DFT results

Task: estimate the SevenNet-l3i5 (machine-learned potential) result for ThAsTe in P4/nmm.
Answer: G<sub>H</sub> 23.58 GPa, isotropic Young's modulus in the Voigt–Reuss–Hill (VRH) scheme 63.32 GPa, C<sub>11</sub> 98.26 GPa, C<sub>12</sub> 53.69 GPa, C<sub>13</sub> 52.03 GPa and C<sub>33</sub> 92.97 GPa

Task: estimate the HSE06 hybrid DFT result for a sheet of TiSn<sub>2</sub>S<sub>3</sub>Se<sub>3</sub> in R3 (N = 3 layers).
Answer: theoretical bandgap energy 0.61 eV

Task: estimate the DFT (PBEsol) result for a vanadium dopant on a niobium site in TaNb<sub>2</sub>N<sub>3</sub> in P-6m2 ((0001)-oriented, in-plane biaxial strain of +1.5%, 1 of 8 sites doped).
Answer: substitution energy E<sub>sub</sub> 0.52 eV

Task: estimate the DFT (PBEsol) result for a tantalum dopant on a zirconium site in Zr<sub>2</sub>Rh<sub>4</sub>AlPb in R-3m (substitution level 1/8).
Answer: substitution energy E<sub>sub</sub> 1.00 eV

Q: What does r2SCAN meta-GGA give for a sheet of 1T-HfS2 in P-3m1 (1 layer)?
A: The conduction-band effective mass is 0.43 m_e.

Q: What does SevenNet-0 (machine-learned potential) give for the (001) surface of Al in Fm-3m (12.1 Å film)?
A: The surface energy γ is 0.72 J/m^2.
Experimentally, Al (Fm-3m) has a mean surface energy of 0.98 J/m².

Task: estimate the DFT (PBEsol) result for NaReO<sub>4</sub> (sodium perrhenate) in I4<sub>1</sub>/a.
Answer: mean atomic volume 13.9 Å³/atom

Task: estimate the MACE-MPA-0 (machine-learned potential) result for ScAlO<sub>3</sub> (scandium aluminate) in R3c.
Answer: G<sub>H</sub> 102.8 GPa, isotropic Young's modulus in the Voigt–Reuss–Hill (VRH) scheme 259.0 GPa, C<sub>11</sub> 367.7 GPa, C<sub>12</sub> 159.9 GPa, C<sub>13</sub> 91.53 GPa and C<sub>33</sub> 249.0 GPa
Experiment gives ScAlO3 (perovskite, Pnma) a shear modulus of 140 GPa (isotropic aggregate).

Task: estimate the DFT (PBEsol) result for the neutral platinum self-interstitial in PtGe<sub>2</sub> (platinum digermanide) in Pnnm (24-atom supercell).
Answer: largest host-atom relaxation distance 0.594 Å

Task: estimate the r2SCAN meta-GGA result for a (111) film of Sc (about 8 Å thick, with Ti for the outermost Sc).
Answer: net spin moment 1.71 μ_B/atom

Q: What does HSE06@PBE give for the (10-10) surface of CsTlI2 in P-3m1 (13.5 Å film)?
A: The CBM depth below vacuum is 2.46 eV.

Q: What does DFT (PBE) give for a (010)-oriented surface of RhPtO<sub>4</sub> in Cmmm (film thickness 12.9 Å)?
A: The work function is 6.65 eV.